Calculated properties

Crystal, Symmetry, Method, Remark, ΔE_f [eV atom⁻¹]
CsRbAgSb, "P2_1/m, no. 11", HSE06, -, -0.45
BaPbPCl, "Pmm2, no. 25", BEEF-vdW, -, -1.08
C2H4FNO, "P-1, no. 2", mBEEF, doubtful: it includes the strain energy of another functional's geometry, -0.68
LaAsSb, "P4/nmm, no. 129", r²SCAN, -, -1.04
Sr2NiH4, "I4/mmm, no. 139", RPA@r2SCAN, -, -0.43
Zn6S5Se, "P31m, no. 157", r²SCAN, -, -0.95
Pt8Al, "I4/mmm, no. 139", PET-MAD-S 1.6 (machine-learned potential), -, -0.33
K2HgF6, "Fm-3m, no. 225", r²SCAN, -, -1.90
LaAuCu2, Amm2, PBEsol, -, -0.37
Al6SbAs5, "R3, no. 146", r²SCAN, -, -0.55
LaPtGa3, I4mm, PBEsol, -, -0.85
Sn5SiGe6, "P3m1, no. 156", r²SCAN, -, 0.07
Rh3Sn4, R-3m, HSE06, doubtful: it includes the strain energy of another functional's geometry, -0.49
ditantalum boride (Ta2B), "I4/mcm, no. 140", RPA@r2SCAN, -, -0.58
HfCoSi, R-3m, SevenNet-l3i5 (machine-learned potential), -, -0.46
Mg2Ga2Te2Se3, P-3m1, optPBE-vdW, -, -0.70